Calculated properties

Within r²SCAN ΔSCF on r²SCAN+rVV10 geometries, a C atom (in CH3Cl2Si; bonded to 3 H and Si) of reacted SiMeCl3 (split into CH3Cl2Si (on Hf and O) and Cl (on Hf)) on clean monoclinic HfO2(-111) surface (areal coverage of 0.76 per square nanometer) (remark: not checked against measurements; other products may be lower) is found to have a core-level C 1s binding-energy shift (relative to C bonded to 3 H and Si in gaseous SiMeCl3) of -0.75 eV, an initial-state part of the C 1s shift (relative to C bonded to 3 H and Si in gaseous SiMeCl3) of 0.25 eV and a final-state (screening) part of the C 1s shift (relative to C bonded to 3 H and Si in gaseous SiMeCl3) of -1.00 eV.
Within PBEsol ΔSCF on r²SCAN+rVV10 geometries, a C atom (in C11H13Hf; bonded to 3 H and Hf) of reacted HfCp2Me2 (split into C11H13FHf (with F from the slab, with no bond to the surface) and CH3 (on Si)) on (0001)-oriented β-Si3N4 with 6.0 F per nm² and 6.0 NH per nm² (areal coverage of 0.67 per square nanometer) (remark: not checked against measurements; other products may be lower) is found to have a core-level C 1s binding-energy shift (relative to C bonded to 3 H and Hf in gaseous HfCp2Me2) of -0.08 eV.
A C atom (in C8H17Cu2N2; bonded to H, N and 2 C; one of 2 alike) of the adsorbed product of the step O-H* + [Cu(iPr-amd)]2 → O-Cu2(iPr-amd)* + HiPr-amd (iPr-amd = N,N'-diisopropylacetamidinato) on hydroxylated α-Al2O3(0001) surface with 15.3 bridging OH groups per nm² (areal coverage of 0.73 per square nanometer) was studied in r²SCAN ΔSCF on r²SCAN+rVV10 geometries (remark: not checked against measurements; the product may have lower forms), where its core-level C 1s binding-energy shift (relative to C bonded to H, N and 2 C in gaseous [Cu(iPr-amd)]2) equals -0.52 eV, its initial-state part of the C 1s shift (relative to C bonded to H, N and 2 C in gaseous [Cu(iPr-amd)]2) equals 0.03 eV and its final-state (screening) part of the C 1s shift (relative to C bonded to H, N and 2 C in gaseous [Cu(iPr-amd)]2) equals -0.55 eV.
Within r²SCAN ΔSCF on r²SCAN+rVV10 geometries, a C atom (bonded to 3 F and C) of intact adsorbed CF3COOH on distorted, bare (100) slab of cubic TaN (areal coverage of 0.65 per square nanometer) (remark: not checked against measurements; the thin slab distorts; the surface is metastable, as it has a lower form; the slab is probably too thin, so it may be 0.4 eV off) is found to have a C 1s CLS (reference: C bonded to 3 F and C in CF3COOH gas, adsorbate-free surface WF added) of -3.85 eV, a C 1s core-level shift in the initial-state approximation (referenced to C bonded to 3 F and C in gas-phase CF3COOH, with the pre-adsorption work function added) of -1.59 eV and a screening contribution to the C 1s binding energy shift with respect to C bound to 3 F and C in gaseous CF3COOH (adsorbate-free surface work function added) of -2.26 eV.
A C atom (bonded to H and 2 C; one of 3 alike) of intact adsorbed pyridine on clean p(2×2)-reconstructed Si0.5Ge0.5(100) surface with asymmetric dimers (areal coverage of 0.82 per square nanometer) was studied in HSE06 ΔSCF on r²SCAN+rVV10 geometries (remark: not checked against measurements; one random arrangement of the alloy; less sure, as electrons probably drifted into a level that the hole pulls down), where its ΔE_B(C 1s) vs. C bonded to H and 2 C in pyridine gas, averaged over 3 such atoms equals -0.27 eV.
A C atom (bonded to H and 2 C, and to Ru of the surface; one of 4 alike) of intact adsorbed (benzene)(1,3-cyclohexadiene)ruthenium on adsorbate-free Ru(0001) (areal coverage of 0.99 per square nanometer) was studied in PBEsol ΔSCF on r²SCAN+rVV10 geometries (remark: not checked against measurements; partly dissociated, with a bond stretched by over 18%), where its core-level C 1s binding-energy shift (relative to C bonded to H, 2 C and Ru in gaseous Ru(C6H6)(chd), a mean over 6 such atoms, after adding the adsorbate-free surface's work function) equals -1.18 eV.
Within r²SCAN ΔSCF on r²SCAN+rVV10 geometries, a C atom (bonded to H, 2 C and Mg; C-C 1.42 Å, C-Mg 2.33 Å; one of 5 alike) of intact adsorbed MgCp2 on bare Ge(100), with buckled dimers (p(2×2)) (coverage 0.78 per nm²) (remark: not checked against measurements; partly dissociated, with a bond stretched by over 18%) is found to have a ΔBE(C 1s) vs. C bonded to H, 2 C and Mg in MgCp2(g) of -0.73 eV, a ΔE_i of the C 1s level w.r.t. C bonded to H, 2 C and Mg in gaseous MgCp2 of 0.58 eV and a final-state relaxation contribution to the C 1s core-level binding-energy shift vs. gaseous MgCp2 (C bonded to H, 2 C and Mg) of -1.31 eV.
Within PBEsol ΔSCF on r²SCAN+rVV10 geometries, a C atom (bonded to H, O and C, and to Co of the surface) of intact adsorbed butanal on adsorbate-free Co(0001) (areal coverage of 1.19 per square nanometer) (remark: not checked against measurements) is found to have a core-level C 1s binding-energy shift (relative to C bonded to H, O and C in gaseous butanal, after adding the adsorbate-free surface's work function) of -3.59 eV.
A C atom (bonded to 3 C, and to W of the surface) of intact adsorbed (2,4-dimethylpentadienyl)(ethylcyclopentadienyl)ruthenium on bare W(110) (coverage 0.88 per nm²) was studied in RPBE ΔSCF on r²SCAN+rVV10 geometries (remark: not checked against measurements; partly dissociated, with a bond stretched by over 18%), where its core-level C 1s binding-energy shift (relative to C bonded to 3 C and Ru in gaseous Ru(EtCp)(dmpd), 1.43, 1.43, 1.51 and 2.15 Å from its heavy neighbours, after adding the adsorbate-free surface's work function) equals -1.28 eV.
Within PBEsol ΔSCF on r²SCAN+rVV10 geometries, a C atom (bonded to O and Co, and to O of the surface) of intact adsorbed dicobalt hexacarbonyl tert-butylacetylene on clean monoclinic ZrO2(-111) surface (areal coverage of 0.75 per square nanometer) (remark: not checked against measurements; at best metastable, as a reacted form is lower; less sure, as electrons probably drifted into a level that the hole pulls down) is found to have a core-level C 1s binding-energy shift (relative to C bonded to O and Co in gaseous CCTBA, a mean over 6 such atoms) of -1.20 eV.
Within r²SCAN ΔSCF on r²SCAN+rVV10 geometries, a C atom (in C2H5OSb; bonded to 3 H and C) of the adsorbed product of the step O-H* + O-Sb(OEt)2* → (O)2Sb(OEt)* + EtOH (earlier: Sb(OEt)3 binds at O-H and loses OEt as EtOH) on non-crystalline SiO2 carrying 4.1 OH per nm² of surface (areal coverage of 0.69 per square nanometer) (remark: not checked against measurements; one small patch, and a learned potential made the glass; the surface is metastable, as it has a lower form; the product may have lower forms; less sure, as electrons probably drifted into a level that the hole pulls down) is found to have a core-level C 1s binding-energy shift (relative to C bonded to 3 H and C in gaseous Sb(OEt)3) of -0.19 eV and a final-state (screening) part of the C 1s shift (relative to C bonded to 3 H and C in gaseous Sb(OEt)3) of -0.45 eV.
A C atom (in C2H5O; bonded to 2 H, O and C) of reacted EtOH (split into C2H5O (on C) and H (on C)) on symmetrically dimerized bare diamond(100)(2×1) surface (areal coverage of 0.99 per square nanometer) was studied in r²SCAN ΔSCF on r²SCAN+rVV10 geometries (remark: not checked against measurements; other products may be lower), where its ΔE_B C 1s (ref. C bonded to 2 H, O and C in gaseous EtOH) equals -0.70 eV, its initial-state part of the C 1s shift (relative to C bonded to 2 H, O and C in gaseous EtOH) equals 1.06 eV and its final-state (screening) part of the C 1s shift (relative to C bonded to 2 H, O and C in gaseous EtOH) equals -1.76 eV.